Q: What does r2SCAN+rVV10 shifted to the HSE06 gap give for CsNdTe2 in #166?
A: The refractive index perpendicular to the c axis at 589 nm is 2.87 and the refractive index nc at 589 nm is 2.62.

Task: estimate the r²SCAN result for YNi4Rh in Cmmm.
Answer: elastic constant C11 253 GPa, elastic constant C12 129 GPa, elastic constant C13 102 GPa, elastic constant C22 255 GPa, elastic constant C23 108 GPa and elastic constant C33 310 GPa